When Pb₂(SO₄)F₂ (space group C2/c, monoclinic) is calculated with r2SCAN+rVV10, the work of adhesion to Ag(001) (r2SCAN+rVV10) is 0.46 J/m², the γ_int with Ag(001) (r²SCAN+rVV10) is 1.27 J/m² and the r2SCAN+rVV10 wetting ratio with Ag(001) is 0.18.
When MgGaAlTe₄ (space group I-4, tetragonal) is calculated with r2SCAN+rVV10, the work of adhesion to Ag(001) (r2SCAN+rVV10) is 0.61 J/m², the γ_int with Ag(001) (r²SCAN+rVV10) is 1.20 J/m² and the r2SCAN+rVV10 wetting ratio with Ag(001) is 0.24.
When Zn₂InSbO₆ (space group R3, rhombohedral) is calculated with r2SCAN+rVV10, the work of adhesion to Ag(001) (r2SCAN+rVV10) is 1.41 J/m² and the r2SCAN+rVV10 wetting ratio with Ag(001) is 0.55.
When Aurivillius-phase SrBi₂Nb₂O₉ (space group Cmc2₁, orthorhombic) is calculated with r2SCAN+rVV10, the work of adhesion to Ag(001) (r2SCAN+rVV10) is 0.61 J/m².
When Rb₂HfS₃ (space group Pnma, orthorhombic) is calculated with r2SCAN+rVV10, the work of adhesion to Ag(001) (r2SCAN+rVV10) is 0.51 J/m², the γ_int with Ag(001) (r²SCAN+rVV10) is 1.11 J/m² and the r2SCAN+rVV10 wetting ratio with Ag(001) is 0.20.
When ZnAlAsS (space group R3m) (partner: Ag(001)) is calculated with r2SCAN+rVV10, the work of adhesion to Ag(001) (r2SCAN+rVV10) is 0.96 J/m², the r2SCAN+rVV10 wetting ratio with Ag(001) is 0.38 and the γ_int with Ag(001) (r²SCAN+rVV10) is 1.10 J/m².
When CdSe₂O₅ (space group C2/c, monoclinic) is calculated with r2SCAN+rVV10, the work of adhesion to Ag(001) (r2SCAN+rVV10) is 0.41 J/m².
When M-LiTa₃O₈ (partner: Ag(001), face: (0 1 0)) is calculated with r2SCAN+rVV10, the work of adhesion to Ag(001) (r2SCAN+rVV10) is 0.51 J/m², the r2SCAN+rVV10 wetting ratio with Ag(001) is 0.20 and the γ_int with Ag(001) (r²SCAN+rVV10) is 2.22 J/m².
When double perovskite Ba₂InSbO₆ is calculated with r2SCAN+rVV10, the work of adhesion to Ag(001) (r2SCAN+rVV10) is 1.36 J/m² and the r2SCAN+rVV10 wetting ratio with Ag(001) is 0.53.
When AlTaO₄ (space group C2/m, monoclinic) (partner: Ag(001)) is calculated with r2SCAN+rVV10, the work of adhesion to Ag(001) (r2SCAN+rVV10) is 0.60 J/m², the r2SCAN+rVV10 wetting ratio with Ag(001) is 0.23 and the γ_int with Ag(001) (r²SCAN+rVV10) is 1.79 J/m².
We ran r2SCAN+rVV10 on K₃AlO₃ (space group C2/m, monoclinic) and found that its work of adhesion to Ag(001) (r2SCAN+rVV10) is 0.53 J/m², its γ_int with Ag(001) (r²SCAN+rVV10) is 1.23 J/m² and its r2SCAN+rVV10 wetting ratio with Ag(001) is 0.21.
We ran r2SCAN+rVV10 on CuScSeS (space group C2/m) and found that its work of adhesion to Ag(001) (r2SCAN+rVV10) is 0.78 J/m², its γ_int with Ag(001) (r²SCAN+rVV10) is 0.95 J/m² and its r2SCAN+rVV10 wetting ratio with Ag(001) is 0.31.